Calculated properties

| Compound | System | Method | Remark | Shortest distance from the molecule's Cl to the surface's Cu [Å] | Height of the precursor's Hf above the undisturbed layer's top heavy atom [Å] | Net Bader charge of the adsorbed molecule [e] |
|---|---|---|---|---|---|---|
| bare Cu(111) | dichlorobis(cyclopentadienyl)hafnium adsorbed on a full inhibitor layer of acetylacetone (enol) (bound by Hacac → C5H7O2* + ½ H2; 2.7 per nm²), less one molecule per cell,, 1.48 nm² cell | r²SCAN+rVV10 | the inhibitors move aside, over an unknown barrier | 3.23 | 1.0 | -0.09 |